| compound | space group | case | functional | remark | result |
|---|---|---|---|---|---|
| Mg₄CuO₅ | I4/mmm, tetragonal | - | PBE | - | density of states within about 0.2 eV of the Fermi level 0.314 states/eV per atom |
| Cr₂ZrTiN₄ | Pmm2, orthorhombic | [010] axis strained uniaxially by +1% | PBE | - | density of states within about 0.2 eV of the Fermi level 0.270 states/eV per atom; spin polarisation near the Fermi level -45.84 %; largest spin moment on one atom 2.387 μB |
| hexagonal Ni₂In | P6₃/mmc, hexagonal | 4 GPa | TPSS | - | density of states within about 0.2 eV of the Fermi level 0.665 states/eV per atom |
| Nb₃V₂CN₄ | Amm2, orthorhombic | biaxial ε∥ = +3%, (010) plane | PBEsol | - | density of states within about 0.2 eV of the Fermi level 0.406 states/eV per atom; energy relative to the unstrained cell 37.54 meV/atom; mean in-plane stress, positive in tension 19.96 GPa |
| SiC | P63/mmc | +2% uniaxial strain along [11-20] | PBEsol | - | density of states within about 0.2 eV of the Fermi level 0.112 states/eV per atom |
| ScGaN2 | P4/mmm | on the lattice of ScInN2 | WC | doubtful | density of states within about 0.2 eV of the Fermi level 0.068 states/eV per atom |
| Se | Pm-3m | - | LDA | doubtful | density of states within about 0.2 eV of the Fermi level 0.467 states/eV per atom; mean Fermi velocity 16.64 10⁵ m/s |
| VPtTe4 | P2/m | - | optB88-vdW | - | density of states within about 0.2 eV of the Fermi level 0.613 states/eV per atom; spin polarisation near the Fermi level 48.43 %; largest spin moment on one atom 1.844 μB |
| TiTaSi2 | P-6m2 | +2.4% uniaxial strain along [001], other dimensions held | PBE | - | density of states within about 0.2 eV of the Fermi level 0.513 states/eV per atom; mean Fermi velocity 5.689 10⁵ m/s |
| MgGe2TiTe5 | P3m1 | +1.5% shear strain between [1-100] and [0001] | rev-vdW-DF2 | - | density of states within about 0.2 eV of the Fermi level 0.410 states/eV per atom; spin polarisation near the Fermi level 31.97 %; largest spin moment on one atom 0.246 μB; energy relative to the unstrained cell 0.150 meV/atom; shear stress 0.125 GPa |
| SbAgSn₂Al₂ | P6̄m2, hexagonal | 1.5 GPa | PBE+D3 | doubtful | density of states within about 0.2 eV of the Fermi level 0.338 states/eV per atom |
| TiNbAlC | P-3m1 | - | PBE | - | density of states within about 0.2 eV of the Fermi level 0.314 states/eV per atom |
| MgPt₂In₃ | R3m, rhombohedral | - | LDA | - | density of states within about 0.2 eV of the Fermi level 0.448 states/eV per atom |
| IrPt₃Ge₂Si₂ | Pm, monoclinic | - | rev-vdW-DF2 | - | density of states within about 0.2 eV of the Fermi level 0.283 states/eV per atom |
| Fe₄CoNi₃ | I4/mmm, tetragonal | - | PBEsol | - | density of states within about 0.2 eV of the Fermi level 0.878 states/eV per atom; largest spin moment on one atom 2.483 μB |
| CoFe₂ | Cmmm, orthorhombic | - | LDA | - | density of states within about 0.2 eV of the Fermi level 0.832 states/eV per atom; spin polarisation near the Fermi level -14.58 %; largest spin moment on one atom 2.494 μB |
| TiSnSe₄ | - | two-dimensional structure | revPBE | doubtful | density of states within about 0.2 eV of the Fermi level 0.207 states/eV per atom |
| Pt₂AgZn | P4/mmm, tetragonal | - | LDA | - | density of states within about 0.2 eV of the Fermi level 0.323 states/eV per atom; mean Fermi velocity 9.407 10⁵ m/s |
| TaVN₂ | Amm2, orthorhombic | biaxial ε∥ = -0.8%, (001) plane | SCAN | - | density of states within about 0.2 eV of the Fermi level 0.082 states/eV per atom |
| fcc indium metal | - | - | LDA | - | density of states within about 0.2 eV of the Fermi level 0.457 states/eV per atom; mean Fermi velocity 14.61 10⁵ m/s; elastic constant C11 47.35 GPa; elastic constant C12 48.97 GPa; elastic constant C44 9.70 GPa |
| Fe₂GaN | P2₁, monoclinic | biaxial ε∥ = +1%, (010) plane | PBEsol | - | density of states within about 0.2 eV of the Fermi level 0.639 states/eV per atom; spin polarisation near the Fermi level -55.75 %; largest spin moment on one atom 1.647 μB; energy relative to the unstrained cell 1.712 meV/atom; mean in-plane stress, positive in tension 2.651 GPa |
| Hf₃ZrC₄ | P4/mmm, tetragonal | at the lattice parameters of Hf₃TiC₄ | r2SCAN+SOC | - | density of states within about 0.2 eV of the Fermi level 0.114 states/eV per atom |
| MgZn | Pm3̄m, cubic | - | LAK | - | density of states within about 0.2 eV of the Fermi level 0.286 states/eV per atom; mean Fermi velocity 13.14 10⁵ m/s |
| Ti₂Pd₃AlCl₂ | I4̄m2, tetragonal | - | r2SCAN | - | density of states within about 0.2 eV of the Fermi level 0.519 states/eV per atom |